{"compound": "Fe2Co2PtNi", "space_group": "Amm2", "method": "MACE-MPA-0 (machine-learned potential)", "K0 [GPa]": 184}
{"compound": "AgBiAsI", "space_group": "R3m", "method": "r2SCAN meta-GGA", "mean atomic volume [Å^3/atom]": 29.0}
{"compound": "diiron trioxide (0001) surface", "space_group": "R-3c", "system": "film thickness 6.6 Å", "method": "DFT (PBEsol)", "average DOS within approximately ±0.2 eV of the Fermi level [states/eV per atom]": 0.781, "spin polarisation in the vicinity of the Fermi level [%]": -95.91, "largest on-site spin moment [μB]": 3.356}
{"compound": "CdI2-type iron diiodide", "system": "neutral Fe interstitial (Fe(i)), 24-atom host supercell, I-rich regime", "method": "optB88-vdW", "remark": "doubtful: it includes the strain energy of another functional's geometry", "defect formation enthalpy ΔHf [eV]": 3.19}